Calculated properties

reduced-density amorphous InGaZnO4 (ρ = 5.24 g cm⁻³), Ga atom (bonded to 5 O; 3.40 Å from the defect) at an O vacancy (charge +2; the missing O was bonded to 2 In and 2 Zn; nearest metals In at 2.4 Å, Zn at 2.4 Å, Zn at 2.5 Å, In at 2.7 Å and Ga at 3.4 Å) / HSE06 on r²SCAN geometries (remark: such values missed their lab check; a learned potential made the glass) / NQCC C_Q for Ga-71: 12.8 MHz